{"formula": "Y-doped rutile TiO₂ with 2 Y replacing Ti and 1 O vacancy per 8 formula units", "case": "most stable configuration found, (110)-oriented film coherently strained on RuO₂, Cm symmetry, ideal rutile axes with a ≤ b", "xc": "DFT (LDA)", "remark": "not checked against measurements; the rutile cell is partly reconstructed; for one orientation of the dopants; undoped rutile TiO2 comes out much too soft; includes local shifts around the defects", "avg. Ti polar shift ∥ a [angstrom]": 0.092, "mean polar off-centring of titanium along the b axis [angstrom]": 0.023, "c component of the average Ti polar displacement [angstrom]": 0.000}
{"formula": "perovskite SrTiO3 with 1 Cd for Sr in 4 formula units", "case": "stress-free, space group Amm2, pseudocubic axes a ≤ b ≤ c", "xc": "DFT (LDA)", "remark": "not checked against measurements; functionals disagree on how polar it is; omits the quantum motion that keeps real SrTiO3 non-polar; includes local shifts around the defects", "avg. Ti polar shift ∥ a [angstrom]": 0.000, "mean polar off-centring of titanium along the b axis [angstrom]": 0.031, "c component of the average Ti polar displacement [angstrom]": 0.000}
{"formula": "SrTiO₃ in the perovskite structure with 1 La and 1 Al substituting for Sr and Ti, respectively, per 4 f.u.", "case": "most stable of the configurations considered, (110) layer under +2% equibiaxial strain, sp. gr. P1, a ≤ b (pseudocubic)", "xc": "r2SCAN+rVV10", "remark": "not checked against measurements; functionals disagree on how polar it is; for one orientation of the dopants; omits the quantum motion that keeps real SrTiO3 non-polar; includes local shifts around the defects", "avg. Ti polar shift ∥ a [angstrom]": 0.016, "mean polar off-centring of titanium along the b axis [angstrom]": 0.038, "c component of the average Ti polar displacement [angstrom]": 0.007}
{"formula": "Hf-doped SrTiO₃ perovskite (1 Hf replacing Ti per 4 f.u.)", "case": "(111)-oriented P1 film, misfit strain u_m = 0%, pseudocubic lattice vectors ordered a ≤ b ≤ c", "xc": "DFT (LDA)", "remark": "not checked against measurements; for one orientation of the dopants; omits the quantum motion that keeps real SrTiO3 non-polar; includes local shifts around the defects", "avg. Ti polar shift ∥ a [angstrom]": 0.019, "mean polar off-centring of titanium along the b axis [angstrom]": 0.027, "c component of the average Ti polar displacement [angstrom]": 0.069}
{"formula": "(Zn, Sb) co-doped rutile TiO₂ with 1 Zn and 2 Sb on Ti sites in 8 formula units", "case": "most stable arrangement identified, unstressed, Imm2 (No. 44), ideal rutile frame with a ≤ b", "xc": "DFT (LDA)", "remark": "not checked against measurements; undoped rutile TiO2 comes out much too soft; includes local shifts around the defects", "avg. Ti polar shift ∥ a [angstrom]": 0.000, "mean polar off-centring of titanium along the b axis [angstrom]": 0.000, "c component of the average Ti polar displacement [angstrom]": 0.032}
{"formula": "rutile-structured TiO₂", "case": "(110) film strained 50% of the way to the lattice of IrO2, space group Cmm2, the ideal rutile cell's axes a ≤ b", "xc": "r2SCAN+rVV10", "remark": "not checked against measurements; undoped rutile TiO2 comes out much too soft", "avg. Ti polar shift ∥ a [angstrom]": 0.000, "mean polar off-centring of titanium along the b axis [angstrom]": 0.000, "c component of the average Ti polar displacement [angstrom]": 0.110}
{"formula": "defective SrTiO₃ in the perovskite structure with 2 H_int and 1 strontium vacancy per 8-formula-unit cell", "case": "lowest-energy ordering sampled, stress-free Pm structure, pseudocubic axes labeled so that a ≤ b ≤ c", "xc": "DFT (LDA)", "remark": "not checked against measurements; omits the quantum motion that keeps real SrTiO3 non-polar; includes local shifts around the defects", "avg. Ti polar shift ∥ a [angstrom]": 0.040, "mean polar off-centring of titanium along the b axis [angstrom]": 0.000, "c component of the average Ti polar displacement [angstrom]": 0.116}
{"formula": "(Al, Ta) co-doped rutile TiO₂ with 1 Al and 1 Ta on Ti sites in 8 formula units", "case": "lowest-energy configuration found, (110) film under 0% biaxial strain, space group Cm, ideal rutile axes with a ≤ b", "xc": "DFT-PBEsol", "remark": "not checked against measurements; for one orientation of the dopants; undoped rutile TiO2 comes out much too soft; includes local shifts around the defects", "avg. Ti polar shift ∥ a [angstrom]": 0.024, "mean polar off-centring of titanium along the b axis [angstrom]": 0.024, "c component of the average Ti polar displacement [angstrom]": 0.036}
{"formula": "TiO₂:Nd,F (rutile, 1 Nd_Ti + 1 F_O in 8 f.u.)", "case": "stress-free P1 cell, most stable atomic arrangement found, axes from the ideal rutile unit cell (a ≤ b)", "xc": "DFT-PBEsol", "remark": "not checked against measurements; the rutile cell is partly reconstructed; undoped rutile TiO2 comes out much too soft; includes local shifts around the defects", "avg. Ti polar shift ∥ a [angstrom]": 0.035, "mean polar off-centring of titanium along the b axis [angstrom]": 0.037, "c component of the average Ti polar displacement [angstrom]": 0.002}
{"formula": "perovskite BaTiO3", "case": "(001) film at +1% biaxial strain, space group Amm2, pseudocubic axes a ≤ b", "xc": "DFT (LDA)", "remark": "not checked against measurements", "avg. Ti polar shift ∥ a [angstrom]": 0.112, "mean polar off-centring of titanium along the b axis [angstrom]": 0.112, "c component of the average Ti polar displacement [angstrom]": 0.000}
{"formula": "Zr-doped SrTiO₃ perovskite (1 Zr replacing Ti per 4 f.u.)", "case": "P1 phase, (001) film, biaxial strain of +1%, a ≤ b in pseudocubic notation", "xc": "DFT-PBEsol", "remark": "not checked against measurements; for one orientation of the dopants; omits the quantum motion that keeps real SrTiO3 non-polar; includes local shifts around the defects", "avg. Ti polar shift ∥ a [angstrom]": 0.096, "mean polar off-centring of titanium along the b axis [angstrom]": 0.095, "c component of the average Ti polar displacement [angstrom]": 0.076}
{"formula": "perovskite CaTiO3 with 2 Y for Ca and 1 Ca vacancy in 8 formula units", "case": "lowest arrangement found, stress-free, space group Pm, pseudocubic axes a ≤ b ≤ c", "xc": "DFT (LDA)", "remark": "not checked against measurements; the perovskite cell's tilts and polarity may come from its cation order; includes local shifts around the defects", "avg. Ti polar shift ∥ a [angstrom]": 0.000, "mean polar off-centring of titanium along the b axis [angstrom]": 0.035, "c component of the average Ti polar displacement [angstrom]": 0.070}
{"formula": "anatase TiO2 with 1 Al for Ti and 1 V for Ti in 8 formula units", "case": "lowest arrangement found, stress-free, space group P2, the ideal anatase cell's axes a ≤ b", "xc": "r2SCAN+rVV10", "remark": "not checked against measurements; functionals disagree on whether it's polar; includes local shifts around the defects", "avg. Ti polar shift ∥ a [angstrom]": 0.004, "mean polar off-centring of titanium along the b axis [angstrom]": 0.004, "c component of the average Ti polar displacement [angstrom]": 0.000}
{"formula": "Al-doped rutile TiO₂ with 2 Al replacing Ti and 1 O vacancy per 16 formula units", "case": "one SQS realization, zero-stress geometry, s.g. Cm, axes in the parent rutile setting with a ≤ b", "xc": "DFT (LDA)", "remark": "not checked against measurements; undoped rutile TiO2 comes out much too soft; includes local shifts around the defects", "avg. Ti polar shift ∥ a [angstrom]": 0.003, "mean polar off-centring of titanium along the b axis [angstrom]": 0.003, "c component of the average Ti polar displacement [angstrom]": 0.013}
{"formula": "anatase-phase TiO₂ with 1 Pb substituted for Ti and 1 O atom removed in a cell of 8 formula units", "case": "configuration: lowest energy found, stress: zero, space group: Cm, axes: ideal anatase with a ≤ b", "xc": "DFT-PBEsol", "remark": "not checked against measurements; the anatase cell is partly reconstructed; an anion lies between two sites, so this means little; includes local shifts around the defects", "avg. Ti polar shift ∥ a [angstrom]": 0.000, "mean polar off-centring of titanium along the b axis [angstrom]": 0.145, "c component of the average Ti polar displacement [angstrom]": 0.145}
{"formula": "Ruddlesden-Popper phase Sr₃Ti₂O₇", "case": "(001) film at +3% biaxial strain, space group Cmc21, the ideal Ruddlesden-Popper cell's axes a ≤ b", "xc": "DFT-PBEsol", "remark": "not checked against measurements", "avg. Ti polar shift ∥ a [angstrom]": 0.121, "mean polar off-centring of titanium along the b axis [angstrom]": 0.121, "c component of the average Ti polar displacement [angstrom]": 0.000}
{"formula": "anatase-phase TiO₂ with 2 Sc substituted for Ti and 1 O atom removed in a cell of 12 formula units", "case": "most favorable arrangement found, P1 symmetry, no external stress, a ≤ b in the ideal anatase frame", "xc": "DFT (LDA)", "remark": "not checked against measurements; includes local shifts around the defects", "avg. Ti polar shift ∥ a [angstrom]": 0.008, "mean polar off-centring of titanium along the b axis [angstrom]": 0.010, "c component of the average Ti polar displacement [angstrom]": 0.013}
{"formula": "rutile TiO2 with 2 Zn for Ti and 4 Ta for Ti in 12 formula units", "case": "lowest arrangement found, stress-free, space group Cmm2, the ideal rutile cell's axes a ≤ b", "xc": "DFT (LDA)", "remark": "not checked against measurements; undoped rutile TiO2 comes out much too soft; includes local shifts around the defects", "avg. Ti polar shift ∥ a [angstrom]": 0.000, "mean polar off-centring of titanium along the b axis [angstrom]": 0.000, "c component of the average Ti polar displacement [angstrom]": 0.050, "ionic polarization calculated from formal charges [μC cm⁻²]": 4.8}
{"formula": "rutile-structured TiO₂", "case": "pseudomorphic (100) film on MoO₂, C2 symmetry, referred to the ideal rutile axes", "xc": "DFT (LDA)", "remark": "not checked against measurements; one mode may be slightly unstable; undoped rutile TiO2 comes out much too soft", "avg. Ti polar shift ∥ a [angstrom]": 0.000, "mean polar off-centring of titanium along the b axis [angstrom]": 0.000, "c component of the average Ti polar displacement [angstrom]": 0.000, "ionic polarization calculated from formal charges [μC cm⁻²]": 0.1}
{"formula": "(Sr, Ta) co-doped rutile TiO₂ with 1 Sr and 2 Ta on Ti sites in 8 formula units", "case": "energetically most favorable arrangement found, stress-free monoclinic cell (Cm), referred to ideal rutile axes with a ≤ b", "xc": "DFT (LDA)", "remark": "not checked against measurements; undoped rutile TiO2 comes out much too soft; includes local shifts around the defects", "avg. Ti polar shift ∥ a [angstrom]": 0.041, "mean polar off-centring of titanium along the b axis [angstrom]": 0.041, "c component of the average Ti polar displacement [angstrom]": 0.011}
{"formula": "Ca-doped SrTiO₃ perovskite (4 Ca replacing Sr per 8 f.u.)", "case": "single SQS, (001) film under 0% biaxial strain, space group Pm, pseudocubic axes a ≤ b", "xc": "DFT (LDA)", "remark": "not checked against measurements; the perovskite cell's tilts and polarity may come from its cation order; for one orientation of the dopants; omits the quantum motion that keeps real SrTiO3 non-polar; includes local shifts around the defects", "avg. Ti polar shift ∥ a [angstrom]": 0.117, "mean polar off-centring of titanium along the b axis [angstrom]": 0.031, "c component of the average Ti polar displacement [angstrom]": 0.000}
{"formula": "superlattice of alternating rutile TiO₂ and SnO₂ layers in the (110) orientation", "case": "alternating layers 1 and 3 cation planes thick, no external stress, space group Pm, ideal rutile setting with a ≤ b", "xc": "DFT (LDA)", "remark": "not checked against measurements; undoped rutile TiO2 comes out much too soft", "avg. Ti polar shift ∥ a [angstrom]": 0.137, "mean polar off-centring of titanium along the b axis [angstrom]": 0.137, "c component of the average Ti polar displacement [angstrom]": 0.073, "ionic polarization calculated from formal charges [μC cm⁻²]": 9.7}
{"formula": "anatase TiO2 with 2 In for Ti and 1 O vacancy in 24 formula units", "case": "lowest arrangement found, stress-free, space group Pmm2, the ideal anatase cell's axes a ≤ b", "xc": "r2SCAN+rVV10", "remark": "not checked against measurements; includes local shifts around the defects", "avg. Ti polar shift ∥ a [angstrom]": 0.000, "mean polar off-centring of titanium along the b axis [angstrom]": 0.000, "c component of the average Ti polar displacement [angstrom]": 0.009, "ionic polarization calculated from formal charges [μC cm⁻²]": 1.3}
{"formula": "Hf-doped CaTiO₃ perovskite (3 Hf replacing Ti per 8 f.u.)", "case": "one quasirandom arrangement, vanishing stress tensor, sp. gr. P1, pseudocubic directions labeled so that a ≤ b ≤ c", "xc": "r2SCAN+rVV10", "remark": "not checked against measurements; includes local shifts around the defects", "avg. Ti polar shift ∥ a [angstrom]": 0.055, "mean polar off-centring of titanium along the b axis [angstrom]": 0.037, "c component of the average Ti polar displacement [angstrom]": 0.021}
{"formula": "rutile-structured TiO₂", "case": "(111) film clamped to the lattice of SnO2, space group Cc, the ideal rutile cell's axes a ≤ b", "xc": "DFT-PBEsol", "remark": "not checked against measurements; undoped rutile TiO2 comes out much too soft", "avg. Ti polar shift ∥ a [angstrom]": 0.097, "mean polar off-centring of titanium along the b axis [angstrom]": 0.097, "c component of the average Ti polar displacement [angstrom]": 0.085}
{"formula": "TiO₂:Ca,F (rutile, 1 Ca_Ti + 2 F_O in 16 f.u.)", "case": "stress-free P1 cell, most stable atomic arrangement found, axes from the ideal rutile unit cell (a ≤ b)", "xc": "DFT-PBEsol", "remark": "not checked against measurements; the rutile cell can't hold a distortion that may lower it; undoped rutile TiO2 comes out much too soft; includes local shifts around the defects", "avg. Ti polar shift ∥ a [angstrom]": 0.022, "mean polar off-centring of titanium along the b axis [angstrom]": 0.014, "c component of the average Ti polar displacement [angstrom]": 0.006, "ionic polarization calculated from formal charges [μC cm⁻²]": 4.9}
{"formula": "TiO₂:Al,F (rutile, 1 Al_Ti + 1 F_O in 8 f.u.)", "case": "lowest-energy configuration found, (110) film under -2% biaxial strain, space group Cm, ideal rutile axes with a ≤ b", "xc": "DFT-PBEsol", "remark": "not checked against measurements; undoped rutile TiO2 comes out much too soft; includes local shifts around the defects", "avg. Ti polar shift ∥ a [angstrom]": 0.037, "mean polar off-centring of titanium along the b axis [angstrom]": 0.037, "c component of the average Ti polar displacement [angstrom]": 0.057}
{"formula": "(Al, V) co-doped rutile TiO₂ with 1 Al and 1 V on Ti sites in 16 formula units", "case": "energetically most favorable arrangement found, stress-free monoclinic cell (Cm), referred to ideal rutile axes with a ≤ b", "xc": "DFT-PBEsol", "remark": "not checked against measurements; undoped rutile TiO2 comes out much too soft; includes local shifts around the defects", "avg. Ti polar shift ∥ a [angstrom]": 0.008, "mean polar off-centring of titanium along the b axis [angstrom]": 0.008, "c component of the average Ti polar displacement [angstrom]": 0.033}
{"formula": "TiO₂:Al,F (rutile, 1 Al_Ti + 1 F_O in 8 f.u.)", "case": "lowest-energy configuration found, (110) film epitaxially strained to SnO₂, space group P1, axes of the ideal rutile cell with a ≤ b", "xc": "r2SCAN+rVV10", "remark": "not checked against measurements; undoped rutile TiO2 comes out much too soft; includes local shifts around the defects", "avg. Ti polar shift ∥ a [angstrom]": 0.057, "mean polar off-centring of titanium along the b axis [angstrom]": 0.028, "c component of the average Ti polar displacement [angstrom]": 0.074}
{"formula": "SrTiO₃ in the perovskite structure with 4 La and 4 Sc substituting for Sr and Ti, respectively, per 8 f.u.", "case": "one quasirandom arrangement, vanishing stress tensor, sp. gr. P1, pseudocubic directions labeled so that a ≤ b ≤ c", "xc": "DFT-PBEsol", "remark": "not checked against measurements; omits the quantum motion that keeps real SrTiO3 non-polar; includes local shifts around the defects", "avg. Ti polar shift ∥ a [angstrom]": 0.050, "mean polar off-centring of titanium along the b axis [angstrom]": 0.042, "c component of the average Ti polar displacement [angstrom]": 0.065}
{"formula": "Ruddlesden-Popper Sr3Ti2O7 with 1 K for Sr and 1 Ta for Ti in 2 formula units", "case": "lowest arrangement found, stress-free, space group C2, the ideal Ruddlesden-Popper cell's axes a ≤ b", "xc": "DFT (LDA)", "remark": "not checked against measurements; its symmetry isn't settled; includes local shifts around the defects", "avg. Ti polar shift ∥ a [angstrom]": 0.000, "mean polar off-centring of titanium along the b axis [angstrom]": 0.000, "c component of the average Ti polar displacement [angstrom]": 0.017}
{"formula": "In-doped rutile TiO₂ with 1 In replacing Ti and 1 interstitial H per 8 formula units", "case": "stress-free P1 cell, most stable atomic arrangement found, axes from the ideal rutile unit cell (a ≤ b)", "xc": "r2SCAN+rVV10", "remark": "not checked against measurements; undoped rutile TiO2 comes out much too soft; includes local shifts around the defects", "avg. Ti polar shift ∥ a [angstrom]": 0.061, "mean polar off-centring of titanium along the b axis [angstrom]": 0.017, "c component of the average Ti polar displacement [angstrom]": 0.010, "ionic polarization calculated from formal charges [μC cm⁻²]": 11.2}